Computed values

Task: estimate the HSE06-D3(BJ) on r²SCAN+rVV10 geometries result for a parallel bilayer of MoSi2N4 in AbBcBbA AbBcBbA stacking (2 GPa pressure applied perpendicular to the layers, first letter is the lowest site, anion sites in capitals) (remark: not checked against measurements; sensitive to the layer spacing, which this method didn't relax).
Answer: energy (enthalpy) relative to AbBcBbA BcCaCcB stacking 128.01 meV per unit cell